Task: estimate the DD-PBE0 on HSE06 geometries result for a vacancy of C in 4H-SiC in P63mc (4H polytype, charge -1, spin 1/2, on the quasi-cubic site of C, about Cs symmetry, nucleus: C with 4 Si at 1.88 to 1.89 Å, 4.79 Å from the atom with the most spin, mean of 2 alike).
Answer: isotropic ¹³C hyperfine coupling a 6.94 MHz, axial ¹³C hyperfine coupling b (A∥ = a + 2b) 1.19 MHz and net spin on the atom (in its Voronoi cell) 0.012 electrons